Task: estimate the r2SCAN+rVV10 result for a rearranged form of bare monoclinic ZrO2(001), after replacing 8.4 O per nm² by S (lateral cell area of 1.07 nm²) (remark: a rebuilt layer, which a real surface needn't reach; from a provisional projection).
Answer: average ICOHP of the S-Zr bonds for added S coordinated to 3 Zr -3.55 eV and mean ICOBI per S–Zr bond, added S with 3 Zr neighbors 0.67